gas-phase reaction IrCp(CO)(NH3) → IrCp(NH3) + CO by ωB97M-V//PBE0-D3(BJ) (remark: not checked against measurements) => DH_298 (bond dissociation enthalpy) 258.5 kJ mol⁻¹, Gibbs free energy of reaction at 298 K and 1 bar 206 kJ mol⁻¹, Gibbs free energy of reaction at 500 K and 1 bar 170 kJ mol⁻¹, Gibbs free energy of reaction at 700 K and 1 bar 134 kJ mol⁻¹
gas-phase reaction ZnMe(nPr) → ZnMe + nPr by ωB97M-V//PBE0-D3(BJ) (remark: this method missed its lab check) => DH_298 (bond dissociation enthalpy) 285.8 kJ mol⁻¹, Gibbs free energy of reaction at 298 K and 1 bar 237 kJ mol⁻¹, Gibbs free energy of reaction at 500 K and 1 bar 203 kJ mol⁻¹, Gibbs free energy of reaction at 700 K and 1 bar 168 kJ mol⁻¹
gas-phase reaction HfBr(OMe)3 → Hf(OMe)3 + Br by CCSD(T)//PBE0-D3(BJ) (remark: not checked against measurements) => DH_298 (bond dissociation enthalpy) 455.9 kJ mol⁻¹
gas-phase reaction ZrCl3(OSiMe3) → ZrCl3 + OSiMe3 by ωB97M(2)//PBE0-D3(BJ) (remark: not checked against measurements) => DH_298 (bond dissociation enthalpy) 565.3 kJ mol⁻¹
the gas-phase reaction Ru(CO)4(NMe3) → Ru(CO)3(NMe3) + CO by CCSD(T)//PBE0-D3(BJ) => DH_298 (bond dissociation enthalpy) 105.0 kJ mol⁻¹
the gas-phase reaction TaO(OMe)3 → TaO(OMe)2 + OMe by ωB97M(2)//PBE0-D3(BJ) (remark: not checked against measurements) => DH_298 (bond dissociation enthalpy) 478.1 kJ mol⁻¹
gas-phase reaction Pt(hfac)2 → Pt(hfac) + hfac, hfac: hexafluoroacetylacetonato by ωB97M-V//PBE0-D3(BJ) (remark: not checked against measurements) => DH_298 (bond dissociation enthalpy) 460.6 kJ mol⁻¹, Gibbs free energy of reaction at 298 K and 1 bar 384 kJ mol⁻¹, Gibbs free energy of reaction at 500 K and 1 bar 331 kJ mol⁻¹, Gibbs free energy of reaction at 700 K and 1 bar 278 kJ mol⁻¹
gas-phase reaction GeMe3(NEtMe) → GeMe2(NEtMe) + Me by r²SCAN-D4//PBE0-D3(BJ) => DH_298 (bond dissociation enthalpy) 290.3 kJ mol⁻¹
the gas-phase reaction Mo(cod)(CO)4 → Mo(cod)(CO)3 + CO, cod: 1,5-cyclooctadiene by ωB97M-V//PBE0-D3(BJ) (remark: this method missed its lab check) => DH_298 (bond dissociation enthalpy) 149.5 kJ mol⁻¹, Gibbs free energy of reaction at 298 K and 1 bar 100 kJ mol⁻¹, Gibbs free energy of reaction at 500 K and 1 bar 66 kJ mol⁻¹, Gibbs free energy of reaction at 700 K and 1 bar 33 kJ mol⁻¹
gas-phase reaction Nb(tBu)F4 → NbF4 + tBu by ωB97M(2)//PBE0-D3(BJ) (remark: not checked against measurements) => DH_298 (bond dissociation enthalpy) 205.3 kJ mol⁻¹
the gas-phase reaction GaF3(C2H4) → GaF3 + C2H4 by ωB97M(2)//PBE0-D3(BJ) (remark: this method missed its lab check) => DH_298 (bond dissociation enthalpy) 66.8 kJ mol⁻¹
gas-phase reaction Ag(dmp) → Ag + dmp, dmp: 3-dimethylaminopropyl by CCSD(T)//PBE0-D3(BJ) (remark: not checked against measurements) => DH_298 (bond dissociation enthalpy) 187.0 kJ mol⁻¹